Simulation summary

Compound, Space group, Functional, Computed band gap Eg [eV]
Mg18Hg17AlS36, C2, r2SCANh, 0.00